Compound & Space group & Method & Result & measured \\
\hline
NbRh & P4/mmm & CHGNet 0.3.0 (machine-learned potential) & lowest zone-centre optic mode frequency (negative when imaginary) 51.57 cm-1 & - \\
HfAuAl & F$\bar{4}$3m, no. 216 & SCAN & cell volume per atom 19.9 A^3/atom & - \\
W$_{5}$Mo & P$\bar{3}$m1, no. 164 & HSEsol+SOC & electronic density of states near the Fermi level (within about 0.2 eV) 0.308 states/eV per atom & - \\
ZnAl$_{2}$Se$_{4}$ & I$\bar{4}$, no. 82 & DD-r2SCANH & calculated E$_{g}$ (direct) 3.761 eV & band gap = 3.68 eV (single crystal, 10 K, direct, from A exciton series limit, E||c, excitonic reflection spectra) \\